DFT results

HSE06 predicts that the Zr₂Zn₂GaAl(112̄0) surface in #187 (film 8.5 angstroms in thickness) (remark: doubtful: it includes the strain energy of another functional's geometry) has a surface energy of 1.70 J/m².